Simulation summary

| crystal | space group | system | functional | O adsorption energy (RPBE) [eV] |
|---|---|---|---|---|
| cubic Ni2NbAl | Fm-3m, cubic | (110) surface | RPBE | -1.57 |